{"formula": "a-Al₂O₃ with a surface OH coverage of 7.2 per nm²", "case": "reaction MoO2Br2 → MoO2Br* + Br*, 1.11 nm² cell", "xc": "r2SCAN+rVV10", "remark": "one patch of a glass that a learned potential made; other bonds change too; the slab has a lower form", "q_Bader of the reacting O atom at the transition state [e]": -1.68, "q_Bader of the reacting Al atom at the transition state [e]": 2.58, "q_Bader of the reacting Mo atom at the transition state [e]": 2.49, "q_Bader of the reacting Br atom at the transition state [e]": -0.72}
{"formula": "a-HfO₂ with a surface OH coverage of 6.7 per nm²", "case": "reaction O-H* + Hf(MeCp)2Me2 → O-Hf(MeCp)Me2* + MeCpH (Hf(MeCp)2Me2 = dimethylbis(methylcyclopentadienyl)hafnium) at a full inhibitor layer of butanethiol (bound by BuSH + OH* → C4H9S* + H2O; 3.3 per nm²), 1.19 nm² cell", "xc": "r2SCAN+rVV10", "remark": "a surface atom is drawn up, over an unknown barrier; an unconfirmed saddle; one patch of a glass that a learned potential made", "q_Bader of the reacting O atom at the transition state [e]": -1.27, "q_Bader of the reacting H atom at the transition state [e]": 0.29, "q_Bader of the reacting Hf atom at the transition state [e]": 2.30, "q_Bader of the reacting C atom at the transition state [e]": -0.24}
{"formula": "methylated amorphous SiO2 (a model of SiOCH), with 2.8 Si-CH3 and 1.4 OH per nm²", "case": "reaction O-H* + Ru(EtCp)2 → O-Ru(EtCp)* + EtCpH (Ru(EtCp)2 = bis(ethylcyclopentadienyl)ruthenium) at a full inhibitor layer of (tert-butyl)(dimethylamino)dimethylsilane (bound by SiMe2(tBu)(NMe2) + H* → SiC6H15* + C2H7N; 0.7 per nm²), 1.45 nm² cell", "xc": "r2SCAN+rVV10", "remark": "one patch of a glass that a learned potential made; the slab may have a lower form", "q_Bader of the reacting O atom at the transition state [e]": -1.45, "q_Bader of the reacting H atom at the transition state [e]": 0.42, "q_Bader of the reacting Ru atom at the transition state [e]": 0.79, "q_Bader of the reacting C atom at the transition state [e]": -0.19}
{"formula": "Cu2O(100) with 5.6 bridging OH per nm² (a model of copper's native oxide)", "case": "reaction O-[C3H9Si]* + MoCl5 → O-MoCl4* + [C3H9Si]Cl at a full inhibitor layer of (dimethylamino)trimethylsilane (bound by SiMe3(NMe2) + H* → SiC3H9* + C2H7N; 2.8 per nm²), 1.43 nm² cell", "xc": "r2SCAN+rVV10", "remark": "an unconfirmed saddle", "q_Bader of the reacting O atom at the transition state [e]": -1.23, "q_Bader of the reacting Si atom at the transition state [e]": 2.91, "q_Bader of the reacting Mo atom at the transition state [e]": 1.91, "q_Bader of the reacting Cl atom at the transition state [e]": -0.65}
{"formula": "bare Ru(0001) surface", "case": "reaction RuO4 → RuO3* + O* at a full inhibitor layer of pivalic acid (bound by tBuCOOH → C5H9O2* + ½ H2; 3.8 per nm²), less one molecule per cell,, 1.57 nm² cell", "xc": "r2SCAN+rVV10", "remark": "an unconfirmed saddle; other bonds change too", "q_Bader of the reacting O atom at the transition state [e]": -0.94}
{"formula": "La₂O₃ (0001) (hexagonal, hydroxylated, 10.0 OH/nm²)", "case": "reaction O-H* + SiMe3(NMe2) → O-SiMe3* + HNMe2 (first ligand exchange), 1.20 nm² cell", "xc": "r2SCAN+rVV10", "Bader charge of reacting O (TS) [e]": -1.48, "Bader charge of reacting H (TS) [e]": 0.59, "Bader charge of reacting Si (TS) [e]": 3.02, "Bader charge of reacting N (TS) [e]": -1.30}
{"formula": "amorphous Ta2O5 with 4.7 OH per nm²", "case": "reaction O-H* + HfCl4 → O-HfCl3* + HCl, 1.27 nm² cell", "xc": "r2SCAN+rVV10", "remark": "one patch of a glass that a learned potential made; the slab has a lower form", "q_Bader of the reacting O atom at the transition state [e]": -1.24, "q_Bader of the reacting H atom at the transition state [e]": 0.48, "q_Bader of the reacting Hf atom at the transition state [e]": 2.56, "q_Bader of the reacting Cl atom at the transition state [e]": -0.55}
{"formula": "amorphous TiO2 with 4.1 OH per nm²", "case": "reaction O-[C3H9Si]* + Ru(EtCp)2 → O-Ru(EtCp)* + [C3H9Si]EtCp (Ru(EtCp)2 = bis(ethylcyclopentadienyl)ruthenium) at a full inhibitor layer of (dimethylamino)trimethylsilane (bound by SiMe3(NMe2) + H* → SiC3H9* + C2H7N; 3.4 per nm²), less one molecule per cell,, 1.46 nm² cell", "xc": "r2SCAN+rVV10", "remark": "one patch of a glass that a learned potential made", "q_Bader of the reacting O atom at the transition state [e]": -1.26, "q_Bader of the reacting Si atom at the transition state [e]": 2.92, "q_Bader of the reacting Ru atom at the transition state [e]": 0.79, "q_Bader of the reacting C atom at the transition state [e]": -0.44}
{"formula": "Mo(110), with half a layer of O in threefold hollows (2×1)", "case": "etch step *Mo + *OH + HCl(g) → *Mo-Cl + H2O(g) (HCl turning OH into H2O; once the site has reacted with 1 HCl), 1.12 nm² cell", "xc": "r2SCAN+rVV10", "q_Bader(O, reacting atom) at the TS [e]": -1.22, "q_Bader(Cl, reacting atom) at the TS [e]": -0.36, "q_Bader(H, reacting atom) at the TS [e]": 0.35}
{"formula": "a-Si₃N₄ with 4.3 NH₂/nm² and 4.3 NH/nm²", "case": "reaction N-H* + benzaldehyde → N-(benzaldehyde·H)*, 1.16 nm² cell", "xc": "r2SCAN+rVV10", "remark": "one patch of a glass that a learned potential made; the slab has a lower form", "q_Bader of the reacting O atom at the transition state [e]": -1.21, "q_Bader of the reacting C atom at the transition state [e]": 0.90}
{"formula": "amorphous WO3 with 4.1 OH per nm² (a model of tungsten's native oxide)", "case": "reaction C3H9OSi* + H2 → C3H10OSi + H* at a full inhibitor layer of (dimethylamino)trimethylsilane (bound by SiMe3(NMe2) + H* → SiC3H9* + C2H7N; 2.7 per nm²), 1.46 nm² cell", "xc": "r2SCAN+rVV10", "remark": "one patch of a glass that a learned potential made", "q_Bader of the reacting O atom at the transition state [e]": -1.40, "q_Bader of the reacting W atom at the transition state [e]": 3.09}